Calculated properties

crystal; symmetry; case; theory; result
hexagonal ScNi2Si; #194; neutral vacant Ni site, periodic cell with 32 atoms; BEEF-vdW; N(E) within ~0.4 eV of E_F 0.572 states/eV per atom
Mo6PtGa; Pm-3; neutral Ga-on-Mo antisite, 32-atom cell; GGA-PBEsol; N(E) within ~0.4 eV of E_F 0.699 states/eV per atom
hexagonal ScHfZr6; #187; neutral native Zr interstitial, periodic cell with 24 atoms; r2SCAN+SOC; N(E) within ~0.4 eV of E_F 0.988 states/eV per atom
BaCaRh2Ge2; P4mm; Si substituting for Ge (site 2 of 2), 1 in 8; GGA-PBEsol; N(E) within ~0.4 eV of E_F 0.533 states/eV per atom
orthorhombic CoNi5Ge2; #55; -; DFT-LDA; "N(E) within ~0.4 eV of E_F 0.965 states/eV per atom; spin polarization P close to the Fermi level -18.03 %; largest atomic spin magnetic moment 0.429 μ_B"
IrPtTe6; R-3; Fe substituting for Ir, 1 in 4; r²SCAN; N(E) within ~0.4 eV of E_F 0.411 states/eV per atom
TiIrGe; P-62c; Hf substituting for Ti, 1 in 12; HSE; N(E) within ~0.4 eV of E_F 0.236 states/eV per atom
orthorhombic V2SeS; #26; -; r²SCAN; "N(E) within ~0.4 eV of E_F 0.783 states/eV per atom; mixing enthalpy with respect to Pnma VS and Pnma VSe 28.65 meV/atom"
hexagonal Y5Sb3; #193; -; GGA-PBEsol; N(E) within ~0.4 eV of E_F 0.777 states/eV per atom
orthorhombic Ba3CaMg; #63; neutral Ba-on-Ca antisite, periodic cell with 30 atoms; r²SCAN; N(E) within ~0.4 eV of E_F 1.360 states/eV per atom
Ba2IrPt3Ge4; P-4m2; Sr substituting for Ba, 1 in 8; r2SCAN+SOC; N(E) within ~0.4 eV of E_F 0.523 states/eV per atom
hexagonal Hf6CrSn2; #189; -; OFR2; N(E) within ~0.4 eV of E_F 0.855 states/eV per atom